r2SCAN run on LaTi2AlC (P4/mmm) (remark: doubtful: the cell and its end members may not have kept one structure) finished: mixing energy relative to Ti3AlC and La3AlC in the Pm-3m structure = 378.5 meV/atom